Calculated properties

[rVV10] PbO in P4/nmm, Ta substituting for Pb, 12.5% Ta: calculated widest gap near the Fermi level = 0.455 eV, calculated gap between filled and empty levels = 0.000 eV; vs expt.: undoped PbO (α, P4/nmm): band gap 1.96 eV (direct)
[HSE06] LiCaGaN2 in P21/c, (010) surface, 6.9 Å film: calculated band gap = 2.64 eV